DFT results

crystal & case & theory & remark & result \\
\hline
rearranged form of amorphous HfO2 with F, then modified (added HF: 1.7 per nm²) & recoil ejection of HfF5 from the surface, kick along the outward normal to the group HfF5 as a whole with ligands that it shared with its neighbours, which has 1 Hf-O and 4 F-Hf bonds to the surface and whose Hf lies 1.84 Å below the highest atom, 1.19 nm² cell at 0 K, one trajectory after a recoil of 10.25 eV & r2SCAN molecular dynamics & may be off, as the trajectory didn't conserve energy well; a learned potential made the glass & angle of its flight from the normal (as the HfF4 comes clear) 41 degrees; kinetic energy of its lateral motion (as the HfF4 comes clear) 0.40 eV; kinetic energy of its rotation and vibration (as the HfF4 comes clear) 0.59 eV; kinetic energy of the slab (as the HfF4 comes clear) 2.42 eV; largest displacement in the slab (as the HfF4 comes clear) 2.78 Å \\
Si0.5Ge0.5(100)-(2×1), with one H on each dimer atom, then modified (added HCl: 3.3 per nm²) & recoil ejection of Cl from the surface, kick along the outward normal to the Cl atom, which has 1 Cl-Si bond to the surface and is outermost, 1.22 nm² cell at 0 K, one trajectory after a recoil of 4.246 eV & r2SCAN molecular dynamics & - & angle of its flight from the normal (as the Cl3Si comes clear) 30 degrees; kinetic energy of its lateral motion (as the Cl3Si comes clear) 0.08 eV; kinetic energy of its rotation and vibration (as the Cl3Si comes clear) 0.50 eV; kinetic energy of the slab (as the Cl3Si comes clear) 0.17 eV; largest displacement in the slab (as the Cl3Si comes clear) 0.47 Å \\
non-crystalline InGaZnO4 with OH, rearranged, then with added HCl at an areal density of 1.7 nm⁻² & recoil ejection of GaCl from the surface, single trajectory, recoil energy 9.045 eV, whole GaCl group kicked along the outward surface normal, 3 Ga–O bonds to the surface, group's Ga atom 1.71 Å below the topmost atom, 1.16 nm² cell, 0 K & r2SCAN molecular dynamics & may be off, as the trajectory didn't conserve energy well; a learned potential made the glass & angle of its flight from the normal (as the GaCl(OH)2 comes clear) 60 degrees; kinetic energy of its lateral motion (as the GaCl(OH)2 comes clear) 0.71 eV; kinetic energy of its rotation and vibration (as the GaCl(OH)2 comes clear) 0.65 eV; kinetic energy of the slab (as the GaCl(OH)2 comes clear) 1.34 eV; largest displacement in the slab (as the GaCl(OH)2 comes clear) 1.32 Å \\